Computed values

Compound; Space group; Case; Method; Remark; Result
Ba2CaPbTi4O12; Fmm2; -; evGW0@r2SCAN; -; calculated electronic band gap 4.48 eV
TaW3Se5Te3; P3m1; Cl_{Se} defect (site 1 of 5), sublattice concentration 1/15; r2SCAN+rVV10; -; "cell length a 3.419 Å; lattice parameter c 26.83 Å; average bond length at the dopant site (3 nearest neighbors) 2.565 Å; volumetric strain based on volume per atom -0.759 %"
LaHf2Ir2; I4/mmm; (100) face, film 4.5 angstroms in thickness; LDA; -; near-Fermi-level density of states (DOS, window half-width ≈ 0.2 eV) 1.086 states/eV per atom
MgCd4S5; R3m; (11-20) face, film 8.2 angstroms in thickness; MACE-MPA-0 (machine-learned potential); -; γ_surf 0.35 J m⁻²
Mg2Au9Ag; P4/mmm; Pb_{Mg} defect, sublattice concentration 1/4; HSEsol; -; near-Fermi-level density of states (DOS, window half-width ≈ 0.4 eV) 0.259 states/eV per atom
Ti4C3O; R-3m; (11-20) surface, 4.6 Å film; MS0; doubtful: it includes the strain energy of another functional's geometry; γ_surf 3.38 J m⁻²
Ca2NiWO6; P21/c; (010) surface, 11.0 Å film; PBEsol+DMFT; -; "maximum dynamically screened moment of a d shell in the paramagnetic state 1.868 Bohr magnetons; largest instantaneous d-electron local moment 1.910 Bohr magnetons"
In4Ga2Se5S; P3m1; V_{In}^0 defect (site 3 of 4), 36 atoms per supercell, pure elements as reference; rVV10; doubtful; formation enthalpy 2.41 eV
NiAs-type MgTe; P63/mmc; Sr_{Mg} defect, sublattice concentration 1/24; PBEsol; -; substitutional energy -1.17 eV
BaNbNiAs2; I-4m2; V_{As}^0 defect, 25 atoms per supercell, pure elements as reference; r2SCAN+rVV10; -; formation enthalpy 3.25 eV
Ag2CdP2S6; -; free-standing 2D crystal; HSE06; -; "calculated largest spacing between adjacent energy levels near the Fermi level 3.119 eV; calculated energy separation between the highest filled and lowest empty states 3.119 eV"
scheelite-type UGeO4; -; -; MACE-MPA-0 (machine-learned potential); -; enthalpy of formation -2.57 eV atom⁻¹
Zr5In; Cmmm; (100) surface, 8.8 Å film; vdW-DF; -; work function Φ 3.27 eV
Sc2RhZn; Fm-3m; -; PBEsol; without LO-TO splitting; highest phonon wavenumber at q = 0 (without LO–TO splitting) 247 1/cm
PdAu3In2; C2/m; -; PET-MAD-S 1.6 (machine-learned potential); -; "Hill-averaged shear modulus GH 17.63 GPa; polycrystalline Young's modulus (Hill) 49.62 GPa; VRH Poisson's ratio 0.407; speed of sound (longitudinal, polycrystalline) 2.862 km/s; shear sound speed (polycrystalline) 1.132 km/s; elastic Debye temperature θD 144.0 K"
Cu3AsS4; P-43m; -; r2SCAN-L; -; near-Fermi-level density of states (DOS, window half-width ≈ 0.4 eV) 0.397 states/eV per atom
Ni2AuCu8; C2/m; (001) face, film 5.5 angstroms in thickness; vdW-DF3-opt1; -; work function Φ 4.79 eV
Sr2P; R-3m; -; HISS; -; "near-Fermi-level density of states (DOS, window half-width ≈ 0.2 eV) 0.384 states/eV per atom; mean Fermi velocity ⟨vF⟩ 4.537 10⁵ m/s"
W2Se3Te; P2/m; As_{Te} defect, sublattice concentration 1/4; r2SCAN+D3(BJ); -; "cell length a 5.795 Å; cell length b 3.348 Å; lattice parameter c 13.23 Å; average bond length at the dopant site (3 nearest neighbors) 2.538 Å; volumetric strain based on volume per atom -1.779 %"
ZrTi3Ta2Ge4; Amm2; -; r2SCAN; -; "ρ 8.847 g/cm3; average nearest-neighbor distance 2.588 Å; cell length a 3.556 Å; cell length b 9.632 Å; lattice parameter c 9.725 Å; mean separation ⟨d⟩ between titanium and its 6 closest neighbors 2.680 Å"
MnFe6CoB4; Cmm2; -; HSE06; -; "near-Fermi-level density of states (DOS, window half-width ≈ 0.4 eV) 0.279 states/eV per atom; spin polarization near EF -20.99 %; largest local magnetic moment (spin contribution) 3.226 Bohr magnetons"
Ti3Ga; Pm-3m; (111) face, film 11.5 angstroms in thickness; LDA; -; work function Φ 4.48 eV
La6P5S; C2/m; Hf_{La} defect (site 2 of 2), sublattice concentration 1/18; HSE06; doubtful; near-Fermi-level density of states (DOS, window half-width ≈ 0.4 eV) 0.199 states/eV per atom
Zr3Ga5; Cmcm; Na substituting for Zr (9-fold site), 1 in 12; vdW-DF2; -; near-Fermi-level density of states (DOS, window half-width ≈ 0.4 eV) 0.466 states/eV per atom
Pb6Sn2Se3Te5; Amm2; Pb_{i}^0 defect, 32 atoms per supercell, pure elements as reference; optB86b-vdW; doubtful: it includes the strain energy of another functional's geometry; formation enthalpy 2.24 eV
Fe9S8; Fm-3m; -; SevenNet-l3i5 (machine-learned potential); -; "Hill-averaged shear modulus GH 10.35 GPa; polycrystalline Young's modulus (Hill) 30.38 GPa; single-crystal elastic constant C11 190.2 GPa; single-crystal elastic constant C12 138.2 GPa; single-crystal elastic constant C44 4.95 GPa; maximum phonon frequency at Γ (simulation cell) 411.4 1/cm"
HCoO2; R-3m; neutral H vacancy, 64-atom cell; B1WC; doubtful: the cell's symmetry or starting geometry may have kept it from a lower structure; "calculated largest spacing between adjacent energy levels near the Fermi level 1.825 eV; calculated energy separation between the highest filled and lowest empty states 1.187 eV; largest local magnetic moment (spin contribution) 0.225 Bohr magnetons"
BiAt; C2/m; -; r2SCAN+rVV10; -; "calculated largest spacing between adjacent energy levels near the Fermi level 0.567 eV; calculated energy separation between the highest filled and lowest empty states 0.567 eV"
Cs2PbF6; P-3m1; (11-20) face, film 12.8 angstroms in thickness; r2SCAN; -; ionization potential (IP) 8.46 eV
Sr2MgAu4Si3; P-4m2; Ga_{Si} defect (4-fold site), sublattice concentration 1/12; HSE06; -; substitutional energy -0.33 eV
Ca2PtPd3Al4; P-4m2; -; r2SCAN; -; "cell length a 4.349 Å; lattice parameter c 9.971 Å"
Sc2Ga2AlN5; C2/m; C substituting for N (next to 4 Ga and 2 Sc), 1 in 15; HSE06; -; "calculated largest spacing between adjacent energy levels near the Fermi level 2.407 eV; calculated energy separation between the highest filled and lowest empty states 0.000 eV"